crystal & symmetry & system & functional & remark & result \\
\hline
Hf4Co7Ge3Si3 & R3m & - & PBEsol & - & D(E) averaged from about 0.4 eV below to about 0.4 eV above E$_F$ 0.491 states/eV per atom \\
MgCd2Cl6 & C2/m & - & rVV10 & - & ΔE$_f$ -1.55 eV/atom \\
AuCuRb$_2$Cl$_6$ & I4/mmm, #139 & - & r²SCAN & - & electron effective mass m* 0.21 m_e \\
CoRh & P4/mmm, #123 & - & PBEsol & - & polycrystalline P-wave velocity 6.090 km/s; transverse wave speed c$_T$ in a polycrystalline solid 3.505 km/s; θ$_D$^el 506.1 K \\
AuMn$_2$Zr$_3$(1 1 0) & P4/mmm, #123 & 4.5 Å thick film & HSE06 & - & calculated band gap E$_g$ 0.00 eV \\
Sr2OsO6 & P-3 & neutral O vacancy, 27-atom cell & r²SCAN & - & mean outward relaxation of the nearest neighbours around the defect 0.199 Å; max. displacement of host atoms 0.888 Å \\
GaZnAgS$_3$(0 1 0) & Cm, #8 & 3.8 Å thick film & HSE06 & - & surface energy σ 0.28 J m-2 \\
Bi$_2$Si$_3$O$_9$ & P6$_3$/m, #176 & Ge dopant on an O site (Ge$_\text{O}$) (next to 2 Si), 1 out of 18 & HSE06 & doubtful: the cell isn't fully relaxed & calculated largest gap near E$_F$ 2.392 eV; calculated ε(lowest unoccupied) − ε(highest occupied) 2.392 eV \\
Zr$_4$AsN$_2$S(11-20) & P-6m2, #187 & 6.8 Å thick film & LDA & - & vacuum work function 3.68 eV \\
Y2CuAgSe4 & Pm & - & rSCAN & - & calculated band gap E$_g$ 1.46 eV \\
CoTa$_4$Si & P4/mcc, #124 & neutral Ta-site vacancy (V$_\text{Ta}$), 24-atom supercell & LDA & - & D(E) averaged from about 0.4 eV below to about 0.4 eV above E$_F$ 0.819 states/eV per atom \\
AlMoTi$_2$(1 1 0) & P4/mmm, #123 & 9.1 Å thick film & r2SCAN+SOC & - & vacuum work function 4.62 eV \\
Zn$_2$CuTa & - & thin film exposing the (110) face, ~8 Å thick, outermost Cu replaced by Co & PBEsol & - & D(E) averaged from about 0.2 eV below to about 0.2 eV above E$_F$ 0.757 states/eV per atom; spin polarisation in the vicinity of the Fermi level -33.82 %; maximum site-projected spin moment 1.230 Bohr magnetons \\
Al$_2$In$_4$N$_3$P$_3$ & Cm, #8 & - & r²SCAN & - & lattice parameter a 6.422 Å; b lattice parameter 11.13 Å; unit-cell parameter c 6.161 Å \\
Pt$_8$Ir(1 1 0) & I4/mmm, #139 & 17.6 Å thick film & r2SCAN+SOC & doubtful: it includes the strain energy of another functional's geometry & surface energy σ 1.98 J m-2 \\
In$_2$CuAu$_6$(1 1 0) & P4$_2$/mnm, #136 & 12.5 Å thick film & r²SCAN & - & surface energy σ 0.87 J m-2 \\
MoNb$_2$TaGe$_8$ & Pm, #6 & neutral Ge-site vacancy (V$_\text{Ge}$) (site 6 of 8), 24-atom supercell & HSE06 & - & D(E) averaged from about 0.4 eV below to about 0.4 eV above E$_F$ 0.399 states/eV per atom \\
BaSrCa$_4$P$_2$Sb$_2$ & I4mm, No. 107 & - & AM05 & - & volume 35.9 Å3/atom \\
cubic perovskite strontium metasilicate & - & - & TASK & - & calculated largest gap near E$_F$ 5.331 eV; calculated ε(lowest unoccupied) − ε(highest occupied) 5.331 eV \\
YLF (yttrium lithium fluoride) & - & - & BEEF-vdW & doubtful: it includes the strain energy of another functional's geometry & ΔE$_f$ -3.91 eV/atom \\
Zr$_3$S$_2$Se$_4$ & - & neutral S antisite on the Se site (S$_\text{Se}$) (site 2 of 2) in a sheet, 27-atom supercell & HSE06 & - & electron affinity χ 4.94 eV \\
AlCu$_2$Ca(11-20) & R3m, #160 & 10.4 Å thick film & LDA & - & vacuum work function 3.97 eV \\
Co$_2$MnTa & Fm-3m, #225 & Mo dopant on a Mn site (Mo$_\text{Mn}$), 1 out of 8 & LDA & doubtful: it includes the strain energy of another functional's geometry & ΔE$_{sub}$ 0.79 eV \\
KTO (KTaO$_3$) & Cmmm, #65 & neutral H interstitial defect (H$_\text{i}$), 30-atom supercell, elemental reference states & HSE06 & doubtful: it includes the strain energy of another functional's geometry & defect formation energy 1.39 eV \\